Calculated properties

| compound | symmetry | case | method | electron work function [eV] |
|---|---|---|---|---|
| Mn2 Rh3 Sb1 | P-3m1 | (10-10) surface, 3.8 Å thin film | HSE06 | 4.3 |
| Al1 Nb1 Ni1 Ru1 | F-43m | (110) surface, 4.3 Å thin film | LDA | 4.6 |
| Al4 Ni1 Si2 Y2 | I4/mmm | (101) surface, 8.0 Å thin film | PBEsol | 4.0 |
| InSn5 | Cmmm | (010) surface, 14.4 Å film | PBEsol | 4.0 |
| Pd3 V2 | Cmcm | (110) surface, 8.9 Å thin film | rev-vdW-DF2 | 4.2 |
| Ba4SrAu | P21/m | (010) surface, 8.4 Å film | BLYP+D3(BJ) | 0.5 |
| C2 N2 Nb3 Ti1 | I4/mmm | (100) surface, 10.9 Å thin film | HISS | 3.4 |
| As1 Nb1 O1 Y1 | P4/nmm | (100) surface, 5.9 Å thin film | r²SCAN | 3.6 |
| LaRhNiP2 | P4/nmm | (100) surface, 6.1 Å film | r²SCAN | 3.7 |
| Al3 Ge2 Sc2 | - | (100) thin film, thickness: approx. 10 Å, indexing: ordered cell, substitution: Ga for outermost Al | r²SCAN | 4.1 |
| Al1 Mo1 Ru2 | - | (110) thin film, roughly 8 Å in thickness, outermost Ru sites occupied by Pt | HSE06 | 4.8 |
| Ba3 Ga2 Pt7 | C2/m | (100) surface, 9.2 Å thin film | HSE06 | 3.3 |
| Co1 Hf1 Mo1 Ti1 | F-43m | (110) surface, 6.6 Å thin film | MS-B86bl | 4.3 |
| IrGeSe | - | (001) film, about 14 Å thick (on the ordered crystal's own axes) | N12 | 4.4 |
| Pt1 Rh4 Ta5 | P4/mmm | (110) surface, 8.0 Å thin film | LDA | 4.4 |
| Ag1 In4 Rh5 | P4/mmm | (110) surface, 9.0 Å thin film | r²SCAN | 4.6 |